Within r²SCAN, ZrTi4N (C2/c) is found to have a L* value of 80, a CIELAB a* (+ red, − green) of -1, a b* coordinate in CIELAB colour space of 2 and a CIE 1976 a,b chroma of 3.